Simulation summary

According to ωB97X-D3(BJ), gaseous Y(NMe2)3⁻ (doublet, anion of: tris(dimethylamido)yttrium) has a zero-point vibrational energy (ZPVE) of 6.557 eV.

At the ωB97X-D3(BJ) level, gaseous Cr(OAc)3 (name: tris(acetato)chromium) shows a zero-point vibrational energy (ZPVE) of 4.270 eV.

At the ωB97X-D3(BJ) level, gaseous Sn(Me-amd)2⁺ (doublet, cation of: bis(N,N'-dimethylacetamidinato)tin) shows a zero-point vibrational energy (ZPVE) of 7.199 eV.

According to ωB97X-D3(BJ), gaseous Mn(OH)(Me-amd) (name: (N,N'-dimethylacetamidinato)(hydroxo)manganese) has a zero-point vibrational energy (ZPVE) of 3.922 eV.

According to ωB97X-D3(BJ), gaseous In(OH)(Me-amd)2⁺ (doublet, cation of: bis(N,N'-dimethylacetamidinato)(hydroxo)indium) has a zero-point vibrational energy (ZPVE) of 7.500 eV.

According to ωB97X-D3(BJ), gaseous CrO2(OEt)2⁺ (doublet, cation of: diethoxodioxochromium) (remark: the ion is at best metastable) has a zero-point vibrational energy (ZPVE) of 3.968 eV.

According to ωB97X-D3(BJ), gaseous Ti(NHtBu)(OMe)3⁻ (doublet, anion of: (tert-butylamido)trimethoxotitanium) has a zero-point vibrational energy (ZPVE) of 7.072 eV.

At the ωB97X-D3(BJ) level, gaseous Fe(CO)4(PF3)⁺ (doublet, cation of: tetracarbonyl(trifluorophosphine)iron) shows a zero-point vibrational energy (ZPVE) of 1.221 eV.

At the ωB97X-D3(BJ) level, gaseous Ni(OH)(iPr-amd)⁺ (quartet, cation of: (N,N'-diisopropylacetamidinato)(hydroxo)nickel) (remark: a ground state's spin is unsure) shows a zero-point vibrational energy (ZPVE) of 7.010 eV.

According to ωB97X-D3(BJ), gaseous YCl2(NMe2)⁻ (doublet, anion of: dichloro(dimethylamido)yttrium) has a zero-point vibrational energy (ZPVE) of 2.247 eV.

According to ωB97X-D3(BJ), gaseous CrO2(OH)(OtBu) (name: (tert-butoxo)(hydroxo)dioxochromium) has a zero-point vibrational energy (ZPVE) of 4.040 eV.

At the ωB97X-D3(BJ) level, gaseous Mg(EtCp)(NH2)⁺ (doublet, cation of: amido(ethylcyclopentadienyl)magnesium) shows a zero-point vibrational energy (ZPVE) of 4.483 eV.